Relaxed structures from a DFT study of Co on Si's site at the perfect 60° dislocation in Si (Fd-3m)

They can include metastable forms and reference structures, such as a clean host or a free molecule. Learned potentials proposed many of the starting structures, and made any amorphous part.

The defect in the dipole's cell (CoSi575, net moment 1 μB), relaxed in r2SCAN:
576
Lattice="18.2425 -18.9558 -1.0481 21.6862 18.9558 0.6063 0 0 15.3992" pbc="T T T"
Si 17.628 -2.762 -0.058
Si 23.797 -0.425 -0.141
Si 25.926 0.415 -0.12
Si 19.804 -16.203 -0.006
Si 15.379 -15.43 0.006
Si 22.094 -15.403 0.012
Si 20.043 -6.729 0.049
Si 15.478 -3.599 0.004
Si 22.101 -3.571 -0.024
Si 24.307 -2.753 0.004
Si 15.61 -13.086 0.111
Si 22.266 -13.035 0.063
Si 17.822 -12.257 0.072
Si 24.543 -12.271 0.108
Si 17.878 -9.897 0.096
Si 24.591 -9.876 0.108
Si 20.091 -9.092 0.076
Si 13.495 -6.836 0.136
Si 26.842 -6.648 0.13
Si 15.638 -5.953 0.081
Si 22.254 -5.934 0.053
Si 11.297 -3.179 0.138
Si 13.53 -9.155 0.163
Si 26.848 -9.075 0.171
Si 29.094 -5.755 0.197
Si 29.092 -3.3 0.161
Si 11.329 -9.888 0.329
Si 31.526 -2.624 0.347
Si 10.892 -0.93 0.328
Si 32.194 -0.306 0.435
Si 9.126 -6.147 0.47
Si 38.782 -0.428 0.499
Si 34.464 0.406 0.494
Si 6.912 -6.794 0.59
Si 9.143 -3.86 0.579
Si 34.801 2.758 0.627
Si 4.989 -2.747 0.748
Si 30.71 3.829 0.899
Si 33.001 6.761 0.863
Si 5.431 -0.411 0.962
Si 7.707 0.311 1.034
Si 1.134 0.408 0.963
Si 30.786 6.116 0.986
Si 8.399 2.62 1.131
Si 28.599 9.853 1.12
Si 10.847 3.29 1.344
Si 10.844 5.743 1.299
Si 26.481 6.727 1.273
Si 13.09 9.06 1.32
Si 26.42 9.066 1.272
Si 24.306 13.059 1.341
Si 29.039 0.858 1.374
Si 28.581 3.11 1.417
Si 17.687 5.91 1.44
Si 24.312 5.921 1.4
Si 13.099 6.633 1.366
Si 19.899 6.705 1.438
Si 19.844 9.068 1.403
Si 15.347 9.861 1.378
Si 22.056 9.871 1.376
Si 22.099 12.231 1.391
Si 15.39 12.257 1.372
Si 17.665 13.019 1.41
Si 24.458 15.412 1.411
Si 15.636 2.726 1.502
Si 17.848 3.545 1.525
Si 24.481 3.573 1.506
Si 17.827 15.389 1.454
Si 20.114 16.184 1.467
Si 22.328 2.741 1.561
Si 13.978 -0.457 1.675
Si 20.53 -0.418 1.747
Si 16.118 0.387 1.671
Si 27.14 -0.329 1.841
Si 22.703 0.397 1.768
Si 16.454 -16.233 1.915
Si 18.711 -15.403 1.914
Si 18.755 -3.571 1.884
Si 14.378 -2.808 1.924
Si 20.939 -2.765 1.879
Si 18.913 -13.044 1.985
Si 14.566 -12.263 2.05
Si 21.155 -12.243 1.987
Si 21.211 -9.876 2.001
Si 16.79 -9.1 2.027
Si 23.45 -9.088 2.023
Si 16.735 -6.746 2.007
Si 23.413 -6.709 1.99
Si 18.919 -5.931 1.967
Si 25.647 -5.896 2.033
Si 12.365 -3.906 2.041
Si 25.533 -3.515 1.961
Si 27.773 -2.631 2.031
Si 14.606 -9.926 2.083
Si 27.974 -9.922 2.115
Si 30.229 -6.62 2.143
Si 12.434 -6.189 2.114
Si 32.518 -5.877 2.243
Si 10.232 -9.163 2.292
Si 32.636 -3.488 2.276
Si 34.981 -2.756 2.336
Si 31.205 0.684 2.318
Si 10.228 -6.863 2.357
Si 35.479 -0.421 2.415
Si 37.749 0.38 2.437
Si 5.866 -5.968 2.537
Si 8.125 -2.952 2.539
Si 5.938 -3.64 2.638
Si 33.935 3.615 2.639
Si 31.739 2.932 2.731
Si 10.846 -0.894 2.773
Si 34.047 5.943 2.753
Si 2.182 -0.402 2.888
Si 4.47 0.406 2.928
Si 8.566 -0.669 2.954
Si 4.943 2.743 2.984
Si 29.705 6.829 2.962
Si 29.694 9.131 3.023
Si 7.294 3.466 3.055
Si 7.417 5.856 3.09
Si 27.542 6.044 3.24
Si 9.708 6.598 3.199
Si 11.964 9.902 3.227
Si 25.328 9.898 3.196
Si 25.354 12.233 3.24
Si 12.159 2.626 3.327
Si 14.294 5.876 3.313
Si 23.206 6.721 3.323
Si 16.488 9.07 3.312
Si 23.146 9.074 3.293
Si 18.728 9.856 3.328
Si 18.775 12.225 3.332
Si 21.017 13.024 3.327
Si 14.412 3.494 3.395
Si 27.617 3.728 3.425
Si 21.02 5.912 3.37
Si 16.531 6.689 3.353
Si 21.188 15.385 3.381
Si 23.432 16.214 3.363
Si 12.692 0.306 3.503
Si 19.007 2.748 3.477
Si 25.543 2.788 3.47
Si 21.192 3.554 3.467
Si 17.222 -0.423 3.641
Si 19.384 0.399 3.643
Si 23.902 -0.4 3.721
Si 26.059 0.476 3.749
Si 19.791 -16.199 3.832
Si 22.105 -3.56 3.826
Si 17.636 -2.767 3.799
Si 15.456 -15.434 3.877
Si 22.082 -15.397 3.855
Si 22.262 -13.032 3.911
Si 17.834 -12.254 3.922
Si 17.885 -9.893 3.945
Si 20.097 -9.088 3.925
Si 20.047 -6.723 3.896
Si 15.64 -5.956 3.937
Si 22.259 -5.927 3.902
Si 15.489 -3.601 3.85
Si 11.223 -2.996 3.851
Si 24.319 -2.746 3.856
Si 15.624 -13.079 3.953
Si 24.539 -12.27 3.955
Si 24.588 -9.878 3.957
Si 13.542 -9.181 4.041
Si 26.846 -9.08 4.02
Si 13.512 -6.87 4.041
Si 26.837 -6.656 3.979
Si 29.089 -5.769 4.043
Si 29.078 -3.322 4.001
Si 11.337 -9.903 4.182
Si 31.507 -2.652 4.193
Si 32.087 -0.325 4.238
Si 9.137 -6.093 4.309
Si 34.414 0.402 4.328
Si 6.923 -6.752 4.434
Si 9.137 -3.795 4.404
Si 38.792 -0.43 4.35
Si 34.919 2.731 4.524
Si 5.012 -2.747 4.609
Si 30.791 3.784 4.732
Si 33.012 6.745 4.715
Si 5.528 -0.421 4.85
Si 1.121 0.413 4.805
Si 30.801 6.083 4.841
Si 7.874 0.291 4.97
Si 8.428 2.627 4.99
Si 28.599 9.896 4.97
Si 26.424 6.863 5.126
Si 26.395 9.17 5.122
Si 10.86 3.298 5.202
Si 10.849 5.748 5.153
Si 13.103 6.635 5.217
Si 13.092 9.06 5.171
Si 15.349 9.859 5.228
Si 22.06 9.871 5.228
Si 22.102 12.233 5.243
Si 15.394 12.253 5.223
Si 24.315 13.047 5.194
Si 28.722 2.987 5.346
Si 17.688 5.908 5.295
Si 24.301 5.941 5.253
Si 19.904 6.702 5.295
Si 19.847 9.068 5.256
Si 17.667 13.016 5.259
Si 17.832 15.384 5.302
Si 24.474 15.406 5.269
Si 20.114 16.183 5.314
Si 15.634 2.729 5.358
Si 22.306 2.753 5.418
Si 17.857 3.542 5.39
Si 24.449 3.588 5.38
Si 13.848 -0.498 5.5
Si 16.016 0.379 5.509
Si 20.548 -0.415 5.581
Si 22.708 0.409 5.588
Si 18.762 -3.571 5.738
Si 20.944 -2.762 5.73
Si 27.24 -0.324 5.721
Si 16.503 -16.237 5.788
Si 18.742 -15.405 5.779
Si 18.92 -13.044 5.839
Si 21.16 -12.243 5.84
Si 23.414 -6.707 5.841
Si 18.93 -5.929 5.818
Si 12.294 -3.731 5.805
Si 25.539 -3.511 5.812
Si 14.382 -2.807 5.763
Si 14.595 -12.272 5.904
Si 14.63 -9.947 5.942
Si 21.213 -9.874 5.853
Si 16.801 -9.094 5.878
Si 23.452 -9.087 5.874
Si 16.747 -6.739 5.858
Si 12.389 -6.057 5.93
Si 25.65 -5.893 5.884
Si 27.786 -2.642 5.879
Si 27.973 -9.92 5.966
Si 30.229 -6.619 5.994
Si 10.243 -9.136 6.128
Si 32.52 -5.879 6.093
Si 32.641 -3.49 6.124
Si 10.224 -6.835 6.194
Si 34.986 -2.762 6.184
Si 35.469 -0.426 6.246
Si 31.366 0.651 6.228
Si 37.751 0.38 6.28
Si 5.88 -5.946 6.393
Si 8.186 -2.944 6.412
Si 29.088 0.889 6.416
Si 5.981 -3.619 6.502
Si 34.007 3.627 6.496
Si 31.827 2.936 6.575
Si 34.077 5.953 6.605
Si 2.157 -0.399 6.72
Si 4.427 0.415 6.739
Si 4.931 2.748 6.825
Si 29.713 6.859 6.79
Si 8.768 -0.72 6.911
Si 7.287 3.478 6.895
Si 7.413 5.865 6.936
Si 29.705 9.159 6.858
Si 27.511 6.183 7.046
Si 9.706 6.603 7.048
Si 11.964 9.903 7.077
Si 25.332 9.913 7.084
Si 25.365 12.248 7.11
Si 12.158 2.597 7.184
Si 14.403 3.486 7.247
Si 27.591 3.905 7.151
Si 14.29 5.871 7.165
Si 21.032 5.914 7.231
Si 16.527 6.687 7.204
Si 23.216 6.727 7.188
Si 16.486 9.068 7.163
Si 23.151 9.081 7.152
Si 18.725 9.856 7.178
Si 18.773 12.226 7.184
Si 21.013 13.024 7.177
Si 21.179 15.385 7.231
Si 23.419 16.214 7.205
Si 19.037 2.754 7.346
Si 25.585 2.801 7.3
Si 12.756 0.283 7.428
Si 21.233 3.558 7.354
Si 17.228 -0.413 7.459
Si 23.832 -0.398 7.549
Si 19.407 0.403 7.478
Si 17.633 -2.756 7.644
Si 25.971 0.448 7.555
Si 19.803 -16.205 7.702
Si 15.483 -15.434 7.741
Si 22.093 -15.404 7.717
Si 15.483 -3.591 7.706
Si 22.11 -3.557 7.676
Si 24.319 -2.736 7.702
Si 15.637 -13.082 7.814
Si 22.266 -13.036 7.765
Si 24.542 -12.272 7.81
Si 17.841 -12.25 7.775
Si 17.889 -9.89 7.797
Si 24.591 -9.877 7.809
Si 20.1 -9.084 7.778
Si 13.504 -6.824 7.835
Si 20.05 -6.72 7.75
Si 26.842 -6.649 7.83
Si 15.645 -5.944 7.781
Si 22.261 -5.923 7.754
Si 11.3 -3.17 7.837
Si 13.545 -9.142 7.859
Si 26.848 -9.076 7.872
Si 29.096 -5.76 7.895
Si 29.096 -3.307 7.853
Si 11.346 -9.868 8.022
Si 31.537 -2.641 8.046
Si 10.892 -0.923 8.027
Si 32.223 -0.333 8.143
Si 9.13 -6.132 8.168
Si 38.782 -0.426 8.212
Si 34.497 0.392 8.205
Si 6.912 -6.764 8.287
Si 9.145 -3.848 8.278
Si 4.988 -2.746 8.448
Si 34.956 2.728 8.383
Si 30.807 3.854 8.505
Si 33.031 6.783 8.548
Si 5.428 -0.41 8.661
Si 7.704 0.311 8.733
Si 1.135 0.406 8.669
Si 30.821 6.141 8.67
Si 8.394 2.62 8.829
Si 28.597 9.892 8.813
Si 29.041 0.956 8.857
Si 10.843 3.29 9.042
Si 10.842 5.743 8.999
Si 26.462 6.821 9.03
Si 13.089 9.06 9.021
Si 26.409 9.138 9.004
Si 24.306 13.06 9.048
Si 28.667 3.212 9.059
Si 17.688 5.913 9.143
Si 24.326 5.936 9.113
Si 13.098 6.633 9.066
Si 19.901 6.708 9.144
Si 19.844 9.072 9.105
Si 15.347 9.859 9.079
Si 22.055 9.875 9.081
Si 22.099 12.235 9.093
Si 15.392 12.254 9.076
Si 17.666 13.019 9.113
Si 24.457 15.414 9.113
Si 15.636 2.729 9.206
Si 17.847 3.548 9.233
Si 17.829 15.388 9.16
Si 20.115 16.185 9.171
Si 22.41 2.765 9.303
Si 24.592 3.596 9.276
Si 13.979 -0.452 9.377
Si 20.56 -0.401 9.449
Si 16.118 0.392 9.373
Si 27.208 -0.28 9.498
Si 22.742 0.415 9.471
Si 18.732 -15.403 9.641
Si 18.765 -3.56 9.585
Si 14.381 -2.801 9.624
Si 20.952 -2.751 9.58
Si 16.486 -16.238 9.665
Si 18.919 -13.042 9.694
Si 14.583 -12.254 9.746
Si 21.16 -12.239 9.692
Si 21.216 -9.87 9.703
Si 16.798 -9.092 9.728
Si 23.456 -9.079 9.724
Si 16.742 -6.738 9.707
Si 23.422 -6.697 9.69
Si 18.927 -5.921 9.667
Si 25.657 -5.878 9.732
Si 12.368 -3.895 9.741
Si 25.553 -3.49 9.657
Si 27.794 -2.599 9.716
Si 14.614 -9.917 9.781
Si 27.974 -9.921 9.816
Si 30.228 -6.618 9.846
Si 12.442 -6.176 9.812
Si 32.518 -5.88 9.948
Si 10.247 -9.134 9.982
Si 32.634 -3.491 9.984
Si 34.979 -2.76 10.044
Si 31.161 0.715 9.952
Si 10.237 -6.84 10.054
Si 35.468 -0.425 10.143
Si 5.865 -5.962 10.243
Si 8.125 -2.95 10.241
Si 37.745 0.38 10.154
Si 5.938 -3.635 10.341
Si 31.794 2.941 10.344
Si 33.986 3.63 10.318
Si 34.065 5.957 10.439
Si 10.844 -0.893 10.473
Si 2.183 -0.402 10.593
Si 4.472 0.404 10.631
Si 29.725 6.903 10.624
Si 8.565 -0.667 10.654
Si 4.943 2.742 10.688
Si 29.707 9.19 10.709
Si 7.293 3.465 10.757
Si 7.417 5.856 10.792
Si 27.592 6.065 10.928
Si 9.708 6.598 10.9
Si 11.963 9.903 10.928
Si 25.323 9.917 10.932
Si 12.153 2.626 11.025
Si 14.291 5.877 11.012
Si 23.211 6.722 11.034
Si 16.486 9.07 11.014
Si 23.147 9.076 10.998
Si 18.726 9.857 11.03
Si 18.775 12.225 11.035
Si 25.351 12.247 10.958
Si 21.016 13.025 11.029
Si 14.404 3.494 11.092
Si 21.025 5.914 11.075
Si 16.528 6.69 11.054
Si 21.188 15.386 11.085
Si 23.432 16.215 11.067
Si 12.69 0.307 11.204
Si 19.019 2.75 11.177
Si 25.814 2.861 11.234
Si 21.209 3.557 11.172
Si 27.996 3.785 11.226
Si 17.229 -0.421 11.339
Si 19.394 0.402 11.34
Si 23.967 -0.36 11.415
Si 26.145 0.523 11.439
Si 15.491 -3.599 11.55
Si 22.126 -3.538 11.525
Si 17.638 -2.764 11.499
Si 19.805 -16.2 11.551
Si 15.415 -15.432 11.598
Si 22.091 -15.396 11.565
Si 22.265 -13.03 11.614
Si 17.828 -12.253 11.626
Si 17.885 -9.89 11.647
Si 20.099 -9.081 11.626
Si 20.055 -6.713 11.597
Si 15.641 -5.954 11.637
Si 22.27 -5.91 11.601
Si 11.221 -2.995 11.552
Si 24.346 -2.715 11.554
Si 15.614 -13.079 11.658
Si 24.541 -12.267 11.657
Si 24.591 -9.874 11.657
Si 13.54 -9.178 11.738
Si 26.847 -9.075 11.72
Si 13.512 -6.868 11.74
Si 26.839 -6.649 11.679
Si 29.087 -5.759 11.743
Si 29.078 -3.305 11.698
Si 11.331 -9.891 11.873
Si 31.491 -2.634 11.888
Si 31.991 -0.285 11.922
Si 9.137 -6.094 12.01
Si 34.349 0.414 12.029
Si 6.923 -6.753 12.138
Si 9.136 -3.796 12.106
Si 38.793 -0.432 12.059
Si 34.853 2.743 12.249
Si 30.626 3.874 12.154
Si 5.014 -2.749 12.315
Si 33.021 6.758 12.394
Si 1.123 0.414 12.51
Si 30.799 6.138 12.504
Si 5.531 -0.423 12.553
Si 7.876 0.289 12.672
Si 8.43 2.626 12.691
Si 28.603 9.895 12.672
Si 26.465 6.816 12.841
Si 26.413 9.135 12.833
Si 10.858 3.298 12.902
Si 10.849 5.748 12.853
Si 13.101 6.636 12.917
Si 13.09 9.061 12.872
Si 15.347 9.859 12.93
Si 22.056 9.872 12.93
Si 22.101 12.233 12.945
Si 15.392 12.253 12.927
Si 24.313 13.054 12.906
Si 17.684 5.906 12.992
Si 24.323 5.933 12.952
Si 19.898 6.703 12.993
Si 19.843 9.068 12.956
Si 17.666 13.014 12.962
Si 17.83 15.381 13.008
Si 24.474 15.411 12.976
Si 20.113 16.181 13.018
Si 15.624 2.725 13.05
Si 22.356 2.754 13.099
Co 28.968 2.755 13.077
Si 17.844 3.539 13.077
Si 24.518 3.581 13.066
Si 13.846 -0.503 13.198
Si 16.014 0.376 13.205
Si 20.562 -0.412 13.273
Si 22.728 0.408 13.277
Si 18.764 -3.572 13.436
Si 20.948 -2.761 13.428
Si 16.474 -16.233 13.494
Si 18.726 -15.404 13.483
Si 18.915 -13.043 13.541
Si 21.158 -12.24 13.54
Si 23.421 -6.697 13.54
Si 18.927 -5.932 13.517
Si 12.29 -3.74 13.505
Si 25.556 -3.486 13.514
Si 14.378 -2.813 13.462
Si 27.239 -0.274 13.456
Si 14.562 -12.286 13.602
Si 14.612 -9.957 13.641
Si 21.214 -9.87 13.552
Si 16.788 -9.102 13.578
Si 23.455 -9.08 13.573
Si 16.743 -6.745 13.557
Si 12.382 -6.067 13.63
Si 25.658 -5.876 13.584
Si 27.808 -2.603 13.586
Si 27.974 -9.917 13.665
Si 30.227 -6.612 13.693
Si 10.231 -9.157 13.829
Si 32.515 -5.867 13.791
Si 32.63 -3.473 13.82
Si 10.216 -6.851 13.894
Si 34.978 -2.754 13.882
Si 35.438 -0.415 13.935
Si 31.252 0.669 13.932
Si 37.73 0.383 13.975
Si 5.883 -5.957 14.099
Si 8.186 -2.949 14.115
Si 33.753 3.641 14.133
Si 5.983 -3.627 14.206
Si 31.457 2.98 14.207
Si 34.029 5.948 14.303
Si 2.162 -0.398 14.42
Si 4.432 0.416 14.44
Si 29.001 0.928 14.394
Si 4.943 2.747 14.529
Si 29.696 6.816 14.484
Si 8.769 -0.725 14.612
Si 7.295 3.479 14.597
Si 7.416 5.866 14.636
Si 29.694 9.123 14.556
Si 27.72 3.617 14.727
Si 27.554 5.96 14.702
Si 9.708 6.604 14.748
Si 23.152 9.076 14.846
Si 11.963 9.907 14.777
Si 25.339 9.895 14.78
Si 25.369 12.235 14.81
Si 12.158 2.593 14.883
Si 14.402 3.483 14.944
Si 14.289 5.868 14.864
Si 21.029 5.911 14.922
Si 16.524 6.685 14.902
Si 23.215 6.722 14.876
Si 16.484 9.065 14.863
Si 18.723 9.854 14.878
Si 18.772 12.222 14.884
Si 21.011 13.021 14.877
Si 21.18 15.382 14.931
Si 23.418 16.218 14.907
Si 19.021 2.747 15.021
Si 25.598 2.766 15.003
Si 21.212 3.551 15.011
Si 12.755 0.278 15.126
Si 17.225 -0.419 15.152
Si 19.403 0.398 15.167
